formula; space group; theory; shear modulus G [GPa]; Young's modulus of elasticity [GPa]; lab value
Li2ZnMo2O8; R3; r2SCAN+U; 13; 32; -
ordered Rb₀.₅Na₀.₂₅Li₀.₂₅Sr₀.₁₂₅Ca₀.₈₇₅I₃; P1; r2SCAN+rVV10; 6; 16; -
B2 CoAl; -; GGA-PBEsol; 128; 315; Young's modulus 294 GPa (B2)
ordered NiGe₀.₅Si₀.₅; Pmn2₁; r²SCAN; 78; 203; -
CuMn₂O₄; Imma; r2SCAN+U; 59; 158; -
La₂SnO; I4̄2d; r²SCAN; 19; 51; -
AgTeO3; P21/c; r²SCAN; 24; 63; -
Y₂BeC₂; I4/mmm; r2SCAN+rVV10; 46; 122; -
Ir₂ZnB₂; I4/mmm; r²SCAN; 122; 314; -
InGaSe₃; R3m; r2SCAN+rVV10; 20; 51; -
La₂YO₄Br; P4/mmm; r²SCAN; 28; 72; -
LuYO₃; P6₃/mmc; r²SCAN; 67; 176; -
FeGa; P4/mmm; r²SCAN; 75; 191; -
Sr₆Ru₃O₁₄; P3; r2SCAN+rVV10; 20; 55; -
ordered GeTe₀.₅Se₀.₅; P6₃mc; r2SCAN+rVV10; 22; 53; -
ordered Na₀.₂Li₀.₈Mg₀.₈Zn₁.₂AlTe₄; I4̄; r²SCAN; 16; 43; -
ThNH; P4/nmm; r²SCAN; 56; 141; -
SnCl4·3H2O; P21/c; r2SCAN+rVV10; 7; 19; -
Ca₄Bi₂Se; Fd3̄m; r²SCAN; 10; 28; -
V₅B₆; Cmmm; r²SCAN; 249; 582; -
IrPt₃Sb₄; P3̄m1; r²SCAN; 38; 105; -
Pb₂Ta₂O₇; C2; r²SCAN; 50; 129; -
LiAlSi2As4; Pmn21; r²SCAN; 36; 90; -
ReSb₅O₁₂(SO₄)₄; P1̄; r2SCAN+rVV10; 47; 108; -